First-principles data

DFT-PBEsol run on wurtzite aluminum antimonide (remark: doubtful) finished: one-third of the trace of the high-frequency dielectric tensor = 11.70, long-wavelength index of refraction (isotropic average) = 3.421; vs expt.: AlSb (F-43m): refractive index = 3.4 (approximate); AlSb (cubic, F-43m): electronic permittivity = 10.24
PW91 run on w-BN (P63mc), +0.5% biaxial strain in the (10-10) plane finished: one-third of the trace of the high-frequency dielectric tensor = 4.598, long-wavelength index of refraction (isotropic average) = 2.144; vs expt.: unstrained BN (phase not stated): electronic permittivity = 4.5; unstrained BN (zincblende, F-43m): refractive index = 2.117 (visible range)
PBE+D3(BJ) run on Li4PCl (R-3m), ε_biax = -4.5% in the (0001) plane (remark: doubtful) finished: one-third of the trace of the high-frequency dielectric tensor = 4.817, long-wavelength index of refraction (isotropic average) = 2.195
DFT-PBEsol run on Al2Se3 (R3) (remark: doubtful) finished: one-third of the trace of the high-frequency dielectric tensor = 6.561, long-wavelength index of refraction (isotropic average) = 2.561
DFT-PBE run on zinc-blende GaP (F-43m), -1% biaxial strain in the (001) plane finished: one-third of the trace of the high-frequency dielectric tensor = 10.54, long-wavelength index of refraction (isotropic average) = 3.247; vs expt.: unstrained GaP (F-43m): refractive index = 3.31 (typical value); unstrained GaP (cubic, F-43m): electronic permittivity = 9.11
DFT-PBE run on lithium bismuthate (LiBiO3) (R-3c), same cell size and shape as LiNbO3 (remark: doubtful) finished: one-third of the trace of the high-frequency dielectric tensor = 5.719
DFT-PBE run on InSc2BN4 (P3m1) (remark: doubtful) finished: one-third of the trace of the high-frequency dielectric tensor = 7.390, long-wavelength index of refraction (isotropic average) = 2.719
DFT-PBEsol run on Ca3SiS (P3m1) (remark: doubtful) finished: one-third of the trace of the high-frequency dielectric tensor = 9.904, long-wavelength index of refraction (isotropic average) = 3.147
DFT-PBEsol run on SiO2 (P213) finished: one-third of the trace of the high-frequency dielectric tensor = 2.213, long-wavelength index of refraction (isotropic average) = 1.488, refractive index difference n_e − n_o = 0.000; vs expt.: SiO2 (amorphous): refractive index = 1.458 (fibre core); SiO2 (phase not stated): electronic permittivity = 2.37, size of the birefringence = 0.009
DFT-PBE run on ScInYN3 (P-3m1) (remark: doubtful) finished: one-third of the trace of the high-frequency dielectric tensor = 10.58, long-wavelength index of refraction (isotropic average) = 3.253
DFT-PBEsol run on Al4PAs2Sb (Pmm2) (remark: doubtful) finished: one-third of the trace of the high-frequency dielectric tensor = 10.11
DFT (LDA) run on tetragonal perovskite barium titanium oxide, +1.5% (001) biaxial strain, out-of-plane dimension fixed finished: one-third of the trace of the high-frequency dielectric tensor = 6.273, long-wavelength index of refraction (isotropic average) = 2.505, refractive index difference n_e − n_o = -0.139; vs expt.: unstrained BaTiO3 (P4mm): electronic permittivity = 5.76 (square of refractive index), refractive index = 2.39 (single crystal, wavelength not explicitly stated), size of the birefringence = 0.056 (single crystal, at 546 nm, 298 K)
DFT-PBEsol run on FeRuS4 (P2/m), ε_biax = +0.5% in the (010) plane (remark: doubtful) finished: one-third of the trace of the high-frequency dielectric tensor = 19.52, long-wavelength index of refraction (isotropic average) = 4.418
DFT-PBEsol run on zinc blende boron phosphide finished: one-third of the trace of the high-frequency dielectric tensor = 9.337, long-wavelength index of refraction (isotropic average) = 3.056, refractive index difference n_e − n_o = 0.000; vs expt.: electronic permittivity = 8.2 (zinc-blende), refractive index = 3.251 (at 500 nm, 298 K)
DFT-PBEsol run on B4AlNAs4 (R3m), same cell size and shape as B4AlNP4 (remark: doubtful) finished: one-third of the trace of the high-frequency dielectric tensor = 8.836, long-wavelength index of refraction (isotropic average) = 2.973
DFT (r2SCAN) run on Zr3Si3N8 (Imm2) finished: one-third of the trace of the high-frequency dielectric tensor = 7.088
DFT (LDA) run on AlGa3N4 (P-43m) finished: one-third of the trace of the high-frequency dielectric tensor = 5.491, long-wavelength index of refraction (isotropic average) = 2.343, refractive index difference n_e − n_o = 0.000
DFT-PBEsol run on zirconium titanate (ZrTiO4) (I-4m2) finished: one-third of the trace of the high-frequency dielectric tensor = 5.622
DFT-PBE run on zinc telluride (ZnTe), ε_biax = -1% in the (001) plane (remark: doubtful) finished: one-third of the trace of the high-frequency dielectric tensor = 9.081, long-wavelength index of refraction (isotropic average) = 3.014; vs expt.: unstrained ZnTe (F-43m): electronic permittivity = 7.28 (300 K); unstrained ZnTe (zincblende, F-43m): refractive index = 2.8 (at 1030 nm)
DFT-PBEsol run on PbHgSSe (Pmm2) (remark: doubtful) finished: one-third of the trace of the high-frequency dielectric tensor = 9.357, long-wavelength index of refraction (isotropic average) = 3.059
DFT (LDA) run on barium antimonate (BaSb2O6) (P-31m), ε_biax = -3.6% in the (11-20) plane finished: one-third of the trace of the high-frequency dielectric tensor = 3.624, long-wavelength index of refraction (isotropic average) = 1.904
DFT-PBEsol run on LiNa3S4 (P-3m1) (remark: doubtful) finished: one-third of the trace of the high-frequency dielectric tensor = 4.704, long-wavelength index of refraction (isotropic average) = 2.169
PBE+D3(BJ) run on LiS2O2Cl (Imm2) finished: one-third of the trace of the high-frequency dielectric tensor = 3.224, long-wavelength index of refraction (isotropic average) = 1.796
DFT-PBEsol run on BaSrTi2O6 (Amm2) finished: one-third of the trace of the high-frequency dielectric tensor = 6.215, long-wavelength index of refraction (isotropic average) = 2.493; vs expt.: Ba0.5Sr0.5TiO3 (alloy, Pm-3m): electronic permittivity = 5.48 (298 K, square of refractive index, film deposited at 50% OMR, refractive index squared), refractive index = 2.45 (film, at 470 nm, 298 K)
DFT-PBEsol run on Al2GaIn2P5 (R3m), uniaxial strain ∥ [1-100]: +3.6% (remark: doubtful) finished: one-third of the trace of the high-frequency dielectric tensor = 10.05, long-wavelength index of refraction (isotropic average) = 3.171
DFT-PBE run on RbCa2AsSe (I-4m2) (remark: doubtful) finished: one-third of the trace of the high-frequency dielectric tensor = 5.326, long-wavelength index of refraction (isotropic average) = 2.308
PBE+D3 run on B1 rubidium chloride finished: one-third of the trace of the high-frequency dielectric tensor = 2.356, long-wavelength index of refraction (isotropic average) = 1.535, refractive index difference n_e − n_o = 0.000; vs expt.: electronic permittivity = 2.19, refractive index = 1.49 (rocksalt, single crystal)
DFT-PBEsol run on NaLiS (P63/mmc) finished: one-third of the trace of the high-frequency dielectric tensor = 4.091, long-wavelength index of refraction (isotropic average) = 2.023, refractive index difference n_e − n_o = 0.114
DFT-PBEsol run on SnZrBa2O6 (Fm-3m), at 5 gigapascals finished: one-third of the trace of the high-frequency dielectric tensor = 4.607, long-wavelength index of refraction (isotropic average) = 2.146, refractive index difference n_e − n_o = 0.000
DFT-PBE run on CuAu-ordered GaAlAs2 (P-4m2), ε_biax = -3% in the (110) plane (remark: doubtful) finished: one-third of the trace of the high-frequency dielectric tensor = 11.61
DFT-PBEsol run on pyrite-type magnesium ditelluride (remark: doubtful) finished: one-third of the trace of the high-frequency dielectric tensor = 11.04, long-wavelength index of refraction (isotropic average) = 3.323
DFT-PBE run on TaScBa2O6 (P4/mmm), ε_biax = +1.5% in the (110) plane (remark: doubtful) finished: one-third of the trace of the high-frequency dielectric tensor = 5.055, long-wavelength index of refraction (isotropic average) = 2.248